First-principles data

When the H$_\text{i}^{0}$ defect in ordered Ge$_{1.5}$Si$_{1.5}$N$_{4}$ [Imm2] (28-atom cell) is calculated with PBE, the theoretical widest gap near the Fermi level is 1.913 eV and the theoretical gap between filled and empty levels is 0.000 eV. When the C$_\text{i}^{0}$ defect in body-centered tetragonal C (32-atom cell) is calculated with LDA, the theoretical widest gap near the Fermi level is 0.461 eV and the theoretical gap between filled and empty levels is 0.447 eV. Experimentally, undoped C (diamond) has a band gap of 5.47 eV (near room temperature).